DFT results

1. Au₅Zn₄ (P6₃/mcm): DFT-r2SCAN DOS at the Fermi level 0.26 per eV per atom
2. MnPt₆Sb (P4/mmm): DFT-r2SCAN magnitude of the Mn spin magnetic moment with spin-orbit coupling 4.19 μ_B
3. Au₂Zn₃ (P-3m1): DFT-r2SCAN average Bader volume per Au atom 22.3 Å3, average Bader volume per Zn atom 13.8 Å3
4. RuRh₂Au (P4/mmm): DFT-r2SCAN unscreened free-carrier plasma energy ħω_p 6.60 eV, unscreened plasma energy (minimum over polarisation directions) 5.73 eV, plasmonic quality factor −ε_1/ε_2 at 633 nm 0.88, fraction of incident sunlight absorbed by an opaque specimen 21 %, luminous transmittance of a 10 nm thick film 11 %, width of the energy range where the principal components of Re ε differ in sign 0.00 eV
5. RbThSe₂F (P2₁/m): r2SCAN+rVV10 elastic modulus c44 18.4 GPa, elastic modulus c55 4.9 GPa, elastic modulus c66 14.0 GPa, elastic modulus c15 1.8 GPa, elastic modulus c25 0.0 GPa, elastic modulus c35 -2.0 GPa
6. Ag₂ZnAlS₄ (I-4): DFT-r2SCAN average Bader volume per Ag atom 21.0 Å3, average Bader volume per Zn atom 13.1 Å3, average Bader volume per Al atom 5.3 Å3, average Bader volume per S atom 27.3 Å3
7. Mo₂Fe₃Ni (P6₃/mmc): DFT-r2SCAN DOS at the Fermi level 1.06 per eV per atom
8. Ba2Pd4In3Sb (P-4m2): DFT-r2SCAN C_abs/V of a small sphere in water (400–700 nm) 32 μm²/μm³, C_abs/V of a small sphere in water (700–1350 nm) 4.5 μm²/μm³